1. MgZnSi2P4 (space group P2221, #17), carriers: holes, per-atom: 0.1: r2SCAN meta-GGA ω_log (r2SCAN, 0.1 holes/atom) 19.6 meV